Calculations on AgZnVO4 (space group I-4) (+1.6% biaxial strain in the (100) plane, other dimensions held) with LDA yield a strain energy per atom of 3.613 meV per atom and an average in-plane stress (σ_xx + σ_yy)/2 (tensile > 0) of 2.447 GPa. With BEEF-vdW, we obtain for BiSbV₂O₈ (space group P2, no. 3) (+4.5% biaxial strain in the (100) plane) a strain energy per atom of 6.726 meV per atom and an average in-plane stress (σ_xx + σ_yy)/2 (tensile > 0) of 1.559 GPa. Calculations on YNbO₄ (space group P2/c, no. 13) (-2.4% uniaxial strain along [100]) with CHGNet 0.3.0 (machine-learned potential) yield a strain energy per atom of 4.289 meV per atom and a uniaxial stress (+ tensile, − compressive) of -4.355 GPa. With PET-OMat-S (machine-learned potential), we obtain for SrGaB2O6 (space group R-3) (+1% biaxial strain in the (0001) plane) a strain energy per atom of 1.604 meV per atom and an average in-plane stress (σ_xx + σ_yy)/2 (tensile > 0) of 2.147 GPa. With r²SCAN, we obtain for triclinic Mg₂V₂O₇ (+1.6% uniaxial strain along [100], other dimensions held) a strain energy per atom of 1.599 meV per atom and a uniaxial stress (+ tensile, − compressive) of 2.640 GPa. With r²SCAN, we obtain for AgBiOSe (space group P4/nmm) (+3% biaxial strain in the (110) plane, other dimensions held) a strain energy per atom of 17.97 meV per atom and an average in-plane stress (σ_xx + σ_yy)/2 (tensile > 0) of 4.653 GPa. With SevenNet-0+D3(BJ) (machine-learned potential), we obtain for ZnSnSb₂ (space group I4̄2d, no. 122) (+1.5% biaxial strain in the (110) plane, other dimensions held) a strain energy per atom of 4.607 meV per atom and an average in-plane stress (σ_xx + σ_yy)/2 (tensile > 0) of 1.525 GPa. Calculations on Pd₂In₃ (space group P3̄m1, no. 164) (-2.4% biaxial strain in the (0001) plane) with PBEsol (remark: doubtful: the k-mesh, or the interpolation on it, may be too coarse) yield a strain energy per atom of 13.04 meV per atom and an average in-plane stress (σ_xx + σ_yy)/2 (tensile > 0) of -4.851 GPa. Calculations on Ca4Po3Te (space group Pm-3m) (+1.2% biaxial strain in the (001) plane) with PBEsol yield a strain energy per atom of 2.669 meV per atom and an average in-plane stress (σ_xx + σ_yy)/2 (tensile > 0) of 1.047 GPa. With PET-OMAD-S (machine-learned potential), we obtain for B1 ZnO (+0.75% biaxial strain in the (110) plane) a strain energy per atom of 0.973 meV per atom and an average in-plane stress (σ_xx + σ_yy)/2 (tensile > 0) of 2.138 GPa. Calculations on AlNbO4 (space group I-4m2) (+2% biaxial strain in the (001) plane) with r²SCAN yield a strain energy per atom of 9.419 meV per atom and an average in-plane stress (σ_xx + σ_yy)/2 (tensile > 0) of 6.728 GPa. Calculations on CdPtSn2O6 (space group Cmmm) (+0.75% uniaxial strain along [001]) with MACE-MPA-0 (machine-learned potential) yield a strain energy per atom of 0.400 meV per atom and a uniaxial stress (+ tensile, − compressive) of 1.295 GPa. With PBEsol, we obtain for SrCu2O2 (space group I41/amd) (+2% uniaxial strain along [001], other dimensions held) a strain energy per atom of 3.592 meV per atom and a uniaxial stress (+ tensile, − compressive) of 3.861 GPa. With MACE-MPA-0 (machine-learned potential), we obtain for B₃PAsSb (space group P3m1, no. 156) (+0.8% uniaxial strain along [0001]) a strain energy per atom of 0.664 meV per atom and a uniaxial stress (+ tensile, − compressive) of 1.789 GPa. Calculations on Pb₂CdSnTe₄ (space group R3m, no. 160) (+2% uniaxial strain along [0001], other dimensions held) with SevenNet-l3i5 (machine-learned potential) yield a strain energy per atom of 2.302 meV per atom and a uniaxial stress (+ tensile, − compressive) of 1.094 GPa. Calculations on GaAlAsSb (space group Pmm2, no. 25) (-2.4% biaxial strain in the (001) plane) with MACE-MPA-0 (machine-learned potential) yield a strain energy per atom of 7.103 meV per atom and an average in-plane stress (σ_xx + σ_yy)/2 (tensile > 0) of -1.809 GPa. Calculations on Mg₂SiO₄ (space group Fd3̄m, no. 227) (+1.5% uniaxial strain along [111]) with r²SCAN yield a strain energy per atom of 2.053 meV per atom and a uniaxial stress (+ tensile, − compressive) of 5.065 GPa. Calculations on Nb₆Cr (space group C2/m, no. 12) (+1% uniaxial strain along [100], other dimensions held) with SevenNet-l3i5 (machine-learned potential) yield a strain energy per atom of 1.039 meV per atom and a uniaxial stress (+ tensile, − compressive) of 1.889 GPa. With r²SCAN, we obtain for La₂Y₂O₄TeSe (space group Amm2, no. 38) (+1% biaxial strain in the (001) plane) a strain energy per atom of 2.357 meV per atom and an average in-plane stress (σ_xx + σ_yy)/2 (tensile > 0) of 1.853 GPa. Calculations on In₂Al₂As₃Sb (space group R3m, no. 160) (+3% uniaxial strain along [1-100], other dimensions held) with r²SCAN yield a strain energy per atom of 7.680 meV per atom and a uniaxial stress (+ tensile, − compressive) of 2.938 GPa. Calculations on ordered Ge₀.₁₂₅Si₀.₈₇₅ (space group P4̄m2, no. 115) (+1.5% biaxial strain in the (001) plane) with PBEsol yield a strain energy per atom of 4.536 meV per atom and an average in-plane stress (σ_xx + σ_yy)/2 (tensile > 0) of 2.359 GPa. Calculations on GeTe2 (space group Fdd2) (+3% biaxial strain in the (001) plane) with r²SCAN yield a strain energy per atom of 6.922 meV per atom and an average in-plane stress (σ_xx + σ_yy)/2 (tensile > 0) of 0.934 GPa. With PBEsol, we obtain for Cu₂SiS₃ (space group Cmc2₁, no. 36) (-3% biaxial strain in the (001) plane, other dimensions held) a strain energy per atom of 22.32 meV per atom and an average in-plane stress (σ_xx + σ_yy)/2 (tensile > 0) of -7.427 GPa. Calculations on Li2MgCdBiSb (space group Pmm2) (+1.8% shear strain between [001] and [100]) with PET-MAD-S 1.6 (machine-learned potential) yield a strain energy per atom of 0.766 meV per atom and a shear stress of 0.531 GPa.